Calculated properties

* BrF5 in Pnma, #62: HSE06 calculated bandgap energy 5.34 eV
* Re2Ru3Os2Ir5 in Amm2, #38: r2SCAN calculated bandgap energy 0.00 eV
* Ta2VO7 in C2, #5: r²SCAN+U+rVV10 calculated bandgap energy 0.71 eV
* ordered In0.5Al0.5OHF2 in Imma, #74: HSE06 calculated bandgap energy 5.74 eV
* Ir2AsO5 in Pnma, #62: r²SCAN+rVV10 calculated bandgap energy 0.00 eV
* Y2Co(SO4)2(TeO3)2 in P-1, #2: r²SCAN+U calculated bandgap energy 3.66 eV
* ScPtGe2As5 in P4/nmm, #129: r²SCAN+rVV10 calculated bandgap energy 0.00 eV
* BaFe2O4 in Cmc21, #36: r2SCAN calculated bandgap energy 2.70 eV